Simulation summary

[optB88-vdW] BaCa2LaNi [P4/mmm] (remark: doubtful: it includes the strain energy of another functional's geometry): enthalpy of formation = -0.12 eV atom⁻¹